{"compound": "Ac2H2ClFI2", "space_group": "R3m", "system": "1 + 1 superlattice", "method": "r2SCAN+D3(BJ)", "density [g cm⁻³]": 6.169, "mean nearest-neighbour (NN) spacing [Å]": 2.766, "length of lattice vector a [Å]": 4.265, "unit cell dimension c [Å]": 39.19, "average distance d_avg from Cl to the 6 nearest atoms [Å]": 2.998, "average distance d_avg from F to the 6 nearest atoms [Å]": 2.635}
{"compound": "stannite Cu2CdGeS4", "method": "HSE06 hybrid DFT", "density [g cm⁻³]": 4.549, "mean nearest-neighbour (NN) spacing [Å]": 2.298, "length of lattice vector a [Å]": 5.520, "unit cell dimension c [Å]": 10.55, "average distance d_avg from S to the 4 nearest atoms [Å]": 2.361, "experimental value": "Cu2CdGeS4 (orthorhombic, Pmn21): density 4.6067 g/cm³ (from X-ray cell)"}
{"compound": "orthorhombic CaPb2Se3", "space_group": "Immm", "method": "HSE06 hybrid DFT", "density [g cm⁻³]": 6.723, "mean nearest-neighbour (NN) spacing [Å]": 3.020, "length of lattice vector a [Å]": 4.308, "cell length b [Å]": 6.103, "unit cell dimension c [Å]": 12.99, "average distance d_avg from Se to the 6 nearest atoms [Å]": 3.054}
{"compound": "tetragonal MnNiAl2", "space_group": "P4/mmm", "method": "DFT (PBEsol)", "density [g cm⁻³]": 5.713, "mean nearest-neighbour (NN) spacing [Å]": 2.498, "length of lattice vector a [Å]": 2.780, "unit cell dimension c [Å]": 6.301, "average distance d_avg from Ni to the 12 nearest atoms [Å]": 2.577}
{"compound": "hexagonal ordered GdNiSn0.5Ge0.5", "space_group": "P-6m2", "system": "superlattice period 1 + 1", "method": "DFT (PBEsol)", "density [g cm⁻³]": 8.986, "mean nearest-neighbour (NN) spacing [Å]": 2.673, "length of lattice vector a [Å]": 4.332, "unit cell dimension c [Å]": 7.088, "average distance d_avg from Ge to the 3 nearest atoms [Å]": 2.501, "average distance d_avg from Sn to the 3 nearest atoms [Å]": 2.501}
{"compound": "NbFe2Pt", "space_group": "P4/mmm", "method": "DFT (PBEsol)", "density [g cm⁻³]": 12.53, "mean nearest-neighbour (NN) spacing [Å]": 2.638, "length of lattice vector a [Å]": 3.809, "unit cell dimension c [Å]": 3.651, "average distance d_avg from Nb to the 12 nearest atoms [Å]": 2.657}
{"compound": "tetragonal GdYIn2Al4", "space_group": "P4/mmm", "system": "superlattice period 2 + 2", "method": "DFT (PBEsol)", "density [g cm⁻³]": 5.904, "mean nearest-neighbour (NN) spacing [Å]": 3.059, "length of lattice vector a [Å]": 4.380, "unit cell dimension c [Å]": 17.12, "average distance d_avg from Y to the 12 nearest atoms [Å]": 3.073, "average distance d_avg from Gd to the 12 nearest atoms [Å]": 3.074}
{"compound": "monoclinic ordered Mo0.75W0.25Te0.5S0.5Se", "space_group": "Pm", "system": "superlattice period 2 + 2", "method": "HSE06+D3", "density [g cm⁻³]": 7.361, "mean nearest-neighbour (NN) spacing [Å]": 2.498, "length of lattice vector a [Å]": 5.670, "cell length b [Å]": 3.283, "unit cell dimension c [Å]": 13.41, "conventional unit cell angle β [degrees]": 90.01}
{"compound": "tetragonal Fe6AlCd", "space_group": "P-4m2", "system": "superlattice period 2 + 2", "method": "DFT (PBEsol)", "density [g cm⁻³]": 7.956, "mean nearest-neighbour (NN) spacing [Å]": 2.346, "length of lattice vector a [Å]": 4.625, "unit cell dimension c [Å]": 9.261, "average distance d_avg from Al to the 12 nearest atoms [Å]": 2.551, "average distance d_avg from Cd to the 12 nearest atoms [Å]": 2.625}
{"compound": "cubic Hf4C", "space_group": "Pm-3m", "method": "r2SCAN meta-GGA", "density [g cm⁻³]": 12.82, "length of lattice vector a [Å]": 4.547, "average distance d_avg from Hf to the 2 nearest atoms [Å]": 2.509}
{"compound": "AgAuP2O4", "space_group": "Pm", "system": "1 + 1 superlattice", "method": "HSE06+D3", "density [g cm⁻³]": 5.745, "mean nearest-neighbour (NN) spacing [Å]": 1.693, "length of lattice vector a [Å]": 5.314, "cell length b [Å]": 2.734, "unit cell dimension c [Å]": 8.934, "conventional unit cell angle β [degrees]": 106.4}
{"compound": "monoclinic LaLuO3", "space_group": "P2/m", "system": "superlattice period 1 + 1", "method": "HSE06 hybrid DFT", "density [g cm⁻³]": 8.180, "mean nearest-neighbour (NN) spacing [Å]": 2.276, "length of lattice vector a [Å]": 5.990, "cell length b [Å]": 3.791, "unit cell dimension c [Å]": 6.473, "conventional unit cell angle β [degrees]": 91.33}
{"compound": "triclinic ordered Rb0.5K0.5HSO3", "space_group": "P1", "system": "superlattice period 1 + 1", "method": "HSE06 hybrid DFT", "density [g cm⁻³]": 2.644, "mean nearest-neighbour (NN) spacing [Å]": 1.546, "length of lattice vector a [Å]": 5.010, "cell length b [Å]": 5.857, "unit cell dimension c [Å]": 6.706, "average distance d_avg from K to the 8 nearest atoms [Å]": 3.002}
{"compound": "cubic PdAu", "space_group": "Fd-3m", "system": "superlattice period 2 + 2", "method": "r2SCAN meta-GGA", "density [g cm⁻³]": 15.37, "mean nearest-neighbour (NN) spacing [Å]": 2.771, "length of lattice vector a [Å]": 6.400, "average distance d_avg from Au to the 8 nearest atoms [Å]": 2.771, "average distance d_avg from Pd to the 8 nearest atoms [Å]": 2.771}
{"compound": "monoclinic USbAsO6", "space_group": "C2/m", "system": "superlattice period 2 + 2", "method": "r2SCAN+D3(BJ)", "density [g cm⁻³]": 6.826, "mean nearest-neighbour (NN) spacing [Å]": 1.861, "length of lattice vector a [Å]": 13.22, "cell length b [Å]": 3.982, "unit cell dimension c [Å]": 10.05, "conventional unit cell angle β [degrees]": 102.8}
{"compound": "monoclinic SrCaAgMg", "space_group": "Pm", "system": "superlattice period 1 + 1", "method": "r2SCAN meta-GGA", "density [g cm⁻³]": 3.299, "mean nearest-neighbour (NN) spacing [Å]": 3.085, "length of lattice vector a [Å]": 6.578, "cell length b [Å]": 4.652, "unit cell dimension c [Å]": 9.157, "conventional unit cell angle β [degrees]": 111.0}